Simulation summary

formula  space group  functional  B0 [GPa]
cubic ordered Mg0.75Hg0.25Te  P-43m  r2SCAN+rVV10  40
La4Cu2O  I4/mmm  r²SCAN  63